1. capacitor at V = 0 (film: wurtzite Al0.86B0.14N (0001), both electrodes: TaN (111) with Ta termination), 8 cation planes thick, ordered alloy with zigzag chains of the rarer cation, rock-salt TaN strained to fit the film, single domain, at the interface that the polarization points toward: r2SCAN+rVV10 (remark: not checked against measurements; an interface reacted; the film reconstructed here) B(film)–Ta(electrode) contacts per unit interface area 1.8 per nm², min. contact length (film B to electrode Ta) 2.87 Å, mean interfacial bond length between film B and electrode Ta 2.87 Å